Pt5In [P-62m], Fe substituting for Pt (next to 2 In and 10 Pt), 1 in 30
functional: PBEsol
substitution energy: -0.18 eV

MgCu4Sn-type MgLaNi4, Mg-site Cd (Cd_Mg), 1 out of 4
functional: PBEsol
substitution energy: 0.22 eV

TiMnCu4Ga2 [P4/mmm, no. 123], Ti-site Ta (Ta_Ti), 1 out of 4
functional: r2SCAN
substitution energy: 1.08 eV

MgAuBiTe3 [P2_1/m, no. 11], Mg-site Na (Na_Mg), 1 out of 4
functional: r2SCAN
substitution energy: -0.53 eV

Cd4HgSTe4 [R3m], Se substituting for S, 1 in 4
functional: MS-B86bl
remark: doubtful: it includes the strain energy of another functional's geometry
substitution energy: -0.20 eV

Mg3TiRh4 [P4/mmm, no. 123], Rh-site Au (Au_Rh), 1 out of 16
functional: HSE06
substitution energy: 0.23 eV

ordered K1.5Na0.5CuAs [Pm, no. 6], Na-site Pb (Pb_Na), 1 out of 4
functional: PET-OMAD-S (machine-learned potential)
substitution energy: 1.06 eV

perovskite YGaO3 [Pnma], Se substituting for O (4-fold site), 1 in 24
functional: BEEF-vdW
remark: doubtful: it includes the strain energy of another functional's geometry
substitution energy: 5.69 eV

AsS [P212121], P substituting for S (site 1 of 2), 1 in 16
functional: TM
remark: doubtful: it includes the strain energy of another functional's geometry
substitution energy: 1.55 eV

Ba5Sb4 [P2_1/c, no. 14], Ba-site Ra (Ra_Ba) (site 1 of 3), 1 out of 20
functional: r2SCAN
remark: doubtful: it includes the strain energy of another functional's geometry
substitution energy: 0.31 eV

Cu3AsS4 [P-43m, no. 215], As-site Ta (Ta_As), 1 out of 4
functional: PBEsol
substitution energy: -2.30 eV

Ni6InSn [P4/mmm, no. 123], Ni-site Co (Co_Ni) (next to 2 In, 8 Ni and 2 Sn), 1 out of 24
functional: PBEsol
substitution energy: 0.50 eV

Sr2CoAuN [P4/mmm, no. 123], Au-site Ga (Ga_Au), 1 out of 6
functional: SevenNet-l3i5 (machine-learned potential)
substitution energy: 0.65 eV

pyrite-type PbO2, Pb-site Se (Se_Pb), 1 out of 8
functional: SG4
substitution energy: 1.23 eV

Nb4VN5 [P-6m2], C substituting for N (site 2 of 3), 1 in 20
functional: r2SCAN-L
remark: doubtful: it includes the strain energy of another functional's geometry
substitution energy: 1.87 eV

β1-Cu3Al [Fm-3m, no. 225], Cu-site Mg (Mg_Cu) (next to 4 Al and 4 Cu), 1 out of 24
functional: r2SCAN
substitution energy: 0.71 eV